Within HISS, CaGa2Se2Te2 in Cccm is found to have a volume of 28.7 Å³ per atom.
Cs2Al2P2S in C2/m was studied in TM, where its volume equals 27.0 Å³ per atom.